CrCoAs2 (space group Pmn21)
functional: HSE06
calculated band gap: 0.00 eV

C17H12BrClN2O (space group P-1)
functional: r2SCAN+rVV10 shifted to the HSE06 gap
refractive index at 589 nm in a direction 36° from the b axis: 1.72
RI at 589 nm (27° from the c axis): 1.82
n (λ = 589 nm, E at 36° to a): 2.16

Nb3S (space group I-42m)
functional: r2SCAN
bulk elastic modulus: 198 GPa

V5MoFe4 (space group P4/mmm)
functional: r2SCAN
bare intraband plasma frequency ħω_p: 4.34 eV
minimum unscreened ħω_p over polarizations: 3.34 eV
lowest plasmon energy ħω_pl: 15.08 eV
solar-weighted absorptance of an optically thick sample: 40 %
visible light transmittance of a 10 nm film: 18 %
hyperbolic spectral bandwidth Δ(ħω): 0.00 eV

CsK3Na2Sb2 (space group P3m1)
functional: r2SCAN+rVV10
calculated minimum vertical band gap in the presence of SOC: 0.65 eV

GdAg3Br6 (space group C2)
functional: r2SCAN+rVV10
number of 4d electrons per silver atom in filled states: 9.9
occupied Ag 4d band center relative to the valence band maximum: -2.37 eV
number of 5d electrons per gadolinium atom in filled states: 1.7
number of 4f electrons per gadolinium atom in filled states: 7.1
occupied Gd 4f band center relative to the valence band maximum: -4.94 eV
number of 4p electrons per bromine atom in filled states: 5.4

ScNbCo2 (space group P4/mmm)
functional: r2SCAN
color coordinate L*: 77
a* (CIELAB colour): 0.00
CIELAB b*: -1
colour coordinate C* (CIELAB): 1

BaO (space group P63/m)
functional: r2SCAN+rVV10 shifted to the HSE06 gap
static index of refraction (electronic only): 1.72
high-frequency relative permittivity: 2.95
index of refraction n for 589 nm light: 1.76
Δn (long-wavelength limit): 0.004
birefringence at 589 nm: 0.002
energy at which direct absorption first reaches 1 per micrometre: 3.55 eV
measured: BaO (Fm-3m): electronic permittivity = 3.9 (square of refractive index); BaO (rock-salt, Fm-3m): refractive index = 1.98 (at 589 nm)

MnFe3 (space group Imm2)
functional: r2SCAN
product of resistivity and electron mean free path along the least favourable axis: 11.2 ×10⁻¹⁶ Ω m²
transport spin polarisation: 69 %

Fe2RhCl8 (space group Cm)
functional: r2SCAN+U+rVV10
nearest-neighbour Fe–Cl distance: 2.15 Å
nearest-neighbour Rh–Cl distance: 2.33 Å

BaIn2(P2O7)2 (space group C2/c)
functional: r2SCAN shifted to the HSE06 gap
RI at 589 nm (29° from the c axis): 1.65
real part of the refractive index for E ∥ b at 589 nm: 1.66
n (λ = 589 nm, E at 16° to a): 1.67

CaAu3Si (space group P4/nmm)
functional: r2SCAN
bare intraband plasma frequency ħω_p: 5.53 eV
minimum unscreened ħω_p over polarizations: 5.38 eV
lowest plasmon energy ħω_pl: 11.41 eV
LSPR quality factor −ε′/ε″ (λ = 633 nm): 0.70
solar-weighted absorptance of an optically thick sample: 36 %
visible light transmittance of a 10 nm film: 35 %